First-principles data

[HSE06] O interstitial near the amorphous SiO2/amorphous InGaZnO4 interface, defect 5.7 Å deep in amorphous InGaZnO4 from interface 1, attached to 1 In, 1 O and 1 Zn when its charge is +2, to 2 Ga, 1 In and 1 Zn when it is -2 (remark: one site in one model; the defect moves or rebonds away from this site; this method missed its lab check): isotropic hyperfine coupling constant A_iso of the 17O nucleus with the most spin density, charge state -1 = -41.9 MHz
[HSE06] interstitial O near the interface of monoclinic HfO2(001) on amorphous SiO2, 2.1 Å into the monoclinic HfO2 from interface 1, bonded to 1 O at charge +2, bonded to 1 Hf + 2 Si at charge -2 (remark: one site in one model; this method missed its lab check): isotropic hyperfine coupling constant A_iso of the 17O nucleus with the most spin density, charge state -1 = -67.3 MHz